DFT results

At the LDA level, the AbA-CaC stacking configuration of an R-type MoSe2-on-WSe2 bilayer (sites lettered from the bottom, anions in capitals, strained to a common lattice, in an applied vertical field D/ε0, positive upward, atoms held fixed, steps are vacuum above minus below, without the applied field's own drop) (remark: not checked against measurements) shows a potential step under an external out-of-plane electric field of -2 V/nm of -2226.4 mV, a potential step under an external out-of-plane electric field of -1 V/nm of -1101.8 mV, a potential step under an external out-of-plane electric field of -0.4 V/nm of -426.9 mV, a potential step under an external out-of-plane electric field of 0 V/nm of 22.7 mV, a potential step under an external out-of-plane electric field of 0.4 V/nm of 472.4 mV and a potential step under an external out-of-plane electric field of 1 V/nm of 1147.0 mV. At the rev-vdW-DF2 level, a van der Waals stack of 4 WS2 layers ordered AbA, BcB, CaC, AbA from the bottom up (planes listed from the bottom, A/B/C for anions, vertical displacement field given as D/ε0, positive values point upward, coordinates frozen, lower vacuum potential subtracted from upper, not counting the external field's own drop) (remark: not checked against measurements) shows a potential step under an external out-of-plane electric field of -2 V/nm of -4343.6 mV, a potential step under an external out-of-plane electric field of -1 V/nm of -2263.4 mV, a potential step under an external out-of-plane electric field of -0.4 V/nm of -1015.3 mV, a potential step under an external out-of-plane electric field of 0 V/nm of -183.2 mV, a potential step under an external out-of-plane electric field of 0.4 V/nm of 648.9 mV and a potential step under an external out-of-plane electric field of 1 V/nm of 1896.8 mV. According to r²SCAN+rVV10, a 3-layer stack of MoSe2 in AbA BcB CaC stacking (sites lettered from the bottom, anions in capitals, in an applied vertical field D/ε0, positive upward, atoms held fixed, steps are vacuum above minus below, without the applied field's own drop) (remark: not checked against measurements) has a potential step under an external out-of-plane electric field of -2 V/nm of -3446.0 mV, a potential step under an external out-of-plane electric field of -1 V/nm of -1771.9 mV, a potential step under an external out-of-plane electric field of -0.4 V/nm of -767.8 mV, a potential step under an external out-of-plane electric field of 0 V/nm of -98.4 mV, a potential step under an external out-of-plane electric field of 0.4 V/nm of 571.1 mV and a potential step under an external out-of-plane electric field of 1 V/nm of 1575.1 mV.